First-principles data

DFT-PBEsol run on Bi4Sb2Se6Te3, sheet finished: electron affinity = 4.9 eV
vdW-DF run on wurtzite copper(I) chloride(101̄0) slab (P6₃mc), 9.9 Å thick finished: electron affinity = 4.2 eV